Within r2SCAN, Si substituting for As in Ga4NPAs2 (Amm2) (1 in 8) is found to have a lattice constant a of 3.761 Å, a lattice constant b of 7.511 Å, a lattice constant c of 10.73 Å, a mean distance from the doped site to its 4 nearest neighbours of 2.375 Å and a change in volume per atom of -0.212 %.
a HfTiNbSi6(1 1 0) slab (Imm2) (9.1-Å-thick slab) was studied in r2SCAN, where its density of states within about 0.2 eV of the Fermi level equals 0.476 states/eV per atom.
Within PBEsol, a (010) surface slab of ScZrZn3 (slab thickness of about 13 Å, indexed in the ordered cell, Sc atoms nearest the surface replaced with Lu) is found to have a mean distance to the nearest neighbour of 2.635 Å, a height between the outermost atoms of 10.90 Å and a distance from a replaced site to the nearest atom of the rest of the film of 2.871 Å.
CaZnGa3 (I4mm) was studied in PBEsol, where its bulk modulus equals 63 GPa.